First-principles data

According to ωB97M-V/SMD//B3LYP-D4 with no outer waters, [VO(H<sub>2</sub>O)<sub>5</sub>]²⁺(aq) (octahedral, S = 1/2) has a Wiberg bond index (WBI) of the V–oxo bond of 2.19, a lowest V–OH2 Wiberg bond index of 0.18 and a highest WBI among the V–H2O bonds of 0.35.